Simulation summary

Task: estimate the HSE06 result for Hf2Se (P63/mmc).
Answer: DOS within ~0.2 eV of E_F 0.316 states/eV per atom, modulus of rigidity (Hill average) 75.34 GPa, Hill-averaged Young's modulus 188.5 GPa, C11 189.4 GPa, C12 83.16 GPa and C13 82.58 GPa